Compound & Symmetry & System & Functional & Remark & Result \\
\hline
amorphous Ga$_2$O$_3$ & - & O atom (neighbours Ga at 1.86 Å (which has 4 O), Ga at 1.89 Å (5 O), Ga at 1.92 Å (4 O)), sample 7, generated by quenching, no defect introduced, smeared by 1 eV, energy axis anchored to the peak position measured for ZnO & r²SCAN with half a core hole & such values missed their lab check; a learned potential made the glass & leading-edge position of the O K-edge XAS at σ$_{abs}$ = 0.25 Mb 533.16 eV; O K-edge XAS centroid (528–548 eV) 539.12 eV; 1st peak energy in O K-XANES (of 2 peaks) 536.7 eV; O K-edge absorption peak energy (2nd of 2 peaks) 540.9 eV \\
bare monoclinic HfO$_2$(001) substrate & - & ordered monolayer of the phosphonic acid C7H9O3P (R-PO(OH)2 → RPO3H* + H*, R = benzyl, H* on a surface anion), areal density 3.79 nm⁻², 2-molecule supercell & optB88-vdW on rev-vdW-DF2 geometries & this kind of calculation missed its lab check; such changes were mostly too negative; the surface may rebuild to a lower form; includes a rearrangement of the surface & work function change upon coating (vacuum level shift, no band bending) -1.52 eV \\
initially bare Mo(211), after adsorbing 4.1 Br per nm² & - & removal of one surface atom as Mo(g), 0.97 nm² cell & RPBE//r²SCAN+rVV10 & not checked against measurements; an upper bound; r2SCAN+rVV10's magnetism here may be an artefact & energy cost of removal at the easiest site found, with any ligands abstracted from the surface 6.73 eV \\
(110)-oriented α-PdCl$_2$ & - & reaction Pd(CF3COO)2* → Pd vacancy + Pd(CF3COO)2(g) at a top Pd atom (originally bonded to 4 Cl), surface area of 1.55 nm² per cell & RPBE//r²SCAN+rVV10 & not checked against measurements & ΔE$_{des}$ of the etch product 1.15 eV \\
wurtzite ZnO with Na on 25% of the cation sites and B on 25% of the cation sites & - & stress-free, one quasi-random Zn24Na12B12O48 cell & LDA & the same calculation in r2SCAN+rVV10 missed its lab check & ion-clamped dielectric constant perpendicular to c 3.56; high-frequency dielectric constant parallel to the c axis 3.55 \\
tetragonal SrTiO3 & I4/mcm & Au on Ti's site, charge 0, spin 1/2, about C1 symmetry, nucleus: Ti with 6 O at 1.83 to 2.02 Å, 3.95 Å from the atom with the most spin & DD-PBE0 on HSE06 geometries & this charge is never the stable one; some of the distortion may be the host's own & atomic spin population (Voronoi partitioning) 0.031 electrons \\
Ti on Hf's site near the interface of monoclinic HfO2(001) on amorphous SiO2 & - & 0.8 Å into the monoclinic HfO$_2$ layer from interface 2, 7-fold coordinated by O & HISS & one site in one model; shallow levels aren't counted & equilibrium defect charge state for E$_F$ at the monoclinic HfO$_2$ VBM 0.00 e; stable charge state at E$_F$ = E$_{CBM}$ of monoclinic HfO$_2$ -1 e \\
bare Cu$_2$O(111) surface & - & C atom (bonded to O and Mo; one of 4 alike) of intact adsorbed Mo(CO)6, 0.81 nm⁻² coverage & r²SCAN on r²SCAN+rVV10 geometries & another termination may be more stable; the surface is metastable, as it has a lower form; partly dissociated, with a bond stretched by over 18%; includes a rearrangement of the slab; a bond of the surface opens; less sure, as electrons probably drifted into a level that the hole pulls down & QTAIM charge of C in the presence of the core hole, including the hole's charge 0.30 e; screening electrons gained by the adsorbate with the core hole (Bader count, which overstates charge transfer) 0.46 \\
gas-phase dissociative electron attachment e⁻ + Mg(EtCp)(OH) → Mg(OH)⁻ + EtCp & - & - & ωB97M-V//ωB97X-D3(BJ) & not checked against measurements & thermochemical threshold E$_{th}$(0 K) 2.30 eV \\
w-indium nitride & - & manganese interstitial defect ($\mathrm{Mn_{i}}$) & DD-RSH-CAM & this charge state isn't settled & nearest-neighbour Mn–N distance, charge state +2 2.11 Å \\
tetragonal perovskite barium titanate & - & cerium on the barium site (CeBa) & DD-RSH-CAM & the perfect host is probably unstable at 0 K; less sure for a partly filled d or f shell; not checked against measurements & E(2+/+) - E$_{VBM}$ 2.06 eV; E$_{CBM}$ - E(2+/+) 2.26 eV; E(+/0) - E$_{VBM}$ 3.69 eV; E$_{CBM}$ - E(+/0) 0.63 eV \\
a-GeSe$_2$ & - & reaction Ge-Se + HF → Ge-F + H-Se of one molecule with one Ge-Se bond, on average for 3 bonds taken as representative & r²SCAN on r²SCAN+rVV10 geometries & barely checked against measurements; a learned potential made the glass; probably about 0.2 eV too low, to judge by coupled cluster on molecules; a higher saddle may lie on the way; at some sites it includes a lasting rearrangement of the glass & energy of the activated complex relative to the free gas and the bare glass 1.09 eV \\
reaction Si3H8* → SiH3SiH2* + SiH3* on Si-terminated PtSi(011) (axes b < a < c) precovered with 3.8 CH3 per nm² & - & in-plane cell area 1.58 nm² & harmonic transition-state theory on rev-vdW-DF2 & this method missed its lab check on clean surfaces' barriers & log10 of the forward rate coefficient in s⁻¹ at 200 °C 5.6; log10 of the forward rate coefficient in s⁻¹ at 300 °C 6.7; log10 of the forward rate coefficient in s⁻¹ at 400 °C 7.4; log10(k$_{rev}$/s⁻¹) at 300 °C, per site at unit coverages -5.5; log10(reaction probability per collision from the gas) at 300 °C, site blocking by the layer ignored -5.4 \\
the gas-phase dissociative electron attachment e⁻ + NbF5(SMe2) → NbF4(SMe2)⁻ (as loosely held pieces) + F & - & - & ωB97M-V//ωB97X-D3(BJ) & not checked against measurements & thermochemical threshold E$_{th}$(0 K) 4.16 eV \\
NH$_2$NH on Ru(10$\bar{1}$5) with 1.2 DMBD nm⁻² preadsorbed & - & 1.69 nm² cell, dmbd: 2,3-dimethylbutadiene & rev-vdW-DF2 & this method missed its lab check on clean surfaces & formation energy with NH$_3$(g) and H$_2$(g) as reference states 0.15 eV \\
RuTi & #221 & tantalum on the ruthenium site (TaRu) & r²SCAN & not checked against measurements & heat of solution of tantalum (references: bulk Ta and bulk Ru) 2.20 eV \\